formula	space group	system	functional	remark	result
C40 tungsten disilicide	-	uniaxial strain ∥ [1-100]: +0.5%	r2SCAN+rVV10+SOC	-	elastic strain energy 0.424 meV atom⁻¹; applied uniaxial stress (σ > 0 for tension) 2.037 GPa
NaBaSeF	P4/nmm	-	PET-MAD-S 1.6 (machine-learned potential)	-	ΔH_f -2.66 eV/atom
CsBrF2	R-3m, rhombohedral	biaxially strained by +1.5% in the (0001) plane	AM05	-	mean atomic volume 25.5 Å³/atom
Ba4GeS5	I4	-	vdW-DF-cx	-	harmonic mean of the directional hole effective masses 1.371 m₀
HfSnS4	P3m1, trigonal	biaxially strained by +1.5% in the (0001) plane	rev-vdW-DF2	-	elastic strain energy 4.712 meV atom⁻¹; average in-plane stress (tensile positive) 2.170 GPa
Ir2B	Pnnm, orthorhombic	-	PET-OMAD-S (machine-learned potential)	-	mean atomic volume 12.2 Å³/atom
Sr2Au2ZnSi5	Amm2, orthorhombic	uniaxial strain ∥ [100]: -1%	PBEsol	-	mean atomic volume 19.2 Å³/atom
SnPbAuBr7	P1, triclinic	-	PBEsol	-	minimum optical phonon frequency ω_min at the Γ point (imaginary modes negative) 27.91 cm-1
YCuS2	P2/m, monoclinic	-	r²SCAN	-	minimum optical phonon frequency ω_min at the Γ point (imaginary modes negative) 84.54 cm-1; average ε_∞ 7.492; polarization-averaged long-wavelength refractive index 2.737
Lu2ZrRh	P4/mmm, tetragonal	-	r²SCAN	-	ΔH_f -0.45 eV/atom
Hg2OTe	Cm, monoclinic	-	SOGGA	-	mean atomic volume 23.4 Å³/atom
WPd4	R-3m, rhombohedral	-	HSE06	without LO-TO splitting	highest Γ-point phonon frequency 223 cm-1